Simulation summary

According to DFT-PBEsol, Sr2OTe (P4/nmm, No. 129) (at a pressure of 6 GPa) has a volume of 24 Å³ per atom.
At the PET-MAD-S 1.6 (machine-learned potential) level, the Ag-Au-Al compound Ag4Au4Al (Cm, No. 8) (+1% equibiaxial strain in (001)) shows a volume of 17 Å³ per atom.
At the hybrid DFT (HSE06) level, PbTiGe2O7 (C2) shows a volume of 13 Å³ per atom.
According to vdW-DF2, Zn6NSbBi2 (Fm-3m, No. 225) has a volume of 24 Å³ per atom.
At the rev-vdW-DF2 level, molybdenum vanadium telluride (MoVTe4) (P-3m1, No. 164) (-1% equibiaxial strain in (0001)) shows a volume of 25 Å³ per atom.
According to DFT-PBEsol, the Zr-Ti-Sn compound ZrTi6Sn4 (R-3m, No. 166) (-1% equibiaxial strain in (0001)) has a volume of 18 Å³ per atom.
According to DFT-PBEsol, the Mn-Co-In compound Mn2CoIn (F-43m, No. 216) (+2.4% equibiaxial strain in (001)) (remark: doubtful) has a volume of 14 Å³ per atom.
At the rev-vdW-DF2 level, vanadium titanium platinum sulfide (VTi2Pt2S10) (P-3m1, No. 164) shows a volume of 19 Å³ per atom.